DFT results

GGA-PBEsol run on Na4SeS3 [P3m1, #156] (remark: doubtful) finished: relative permittivity ε_r (electronic contribution, averaged over directions) = 4.797, n_∞ (orientational average) = 2.190